Computed values

Formula, Symmetry, System, Method, net unpaired spin on all copper atoms combined [electrons], net unpaired spin on all sodium atoms combined [electrons], net unpaired spin on all oxygen atoms combined [electrons], net unpaired spin on all zinc atoms combined [electrons]
wurtzite ZnO, P63mc, "Cu on Zn's site next to Na on Zn's site, charge 0, spin 1, about Cs symmetry", PBEsol on HSE06 geometries, 0.79, 0.00, 1.06, 0.15